At the r2SCAN level, TaRu5 (Cmmm) shows a number of electrons in occupied 5d states per Ta atom of 3.7, an E_F-referenced center of mass of the occupied Ta 5d partial DOS of -3.03 eV, a number of electrons in occupied 4d states per Ru atom of 7.2 and an E_F-referenced center of mass of the occupied Ru 4d partial DOS of -2.99 eV.

According to r2SCAN+rVV10, PdVTe6 (P-1, #2) has a density of states at the Fermi level of 0.41 per eV per atom.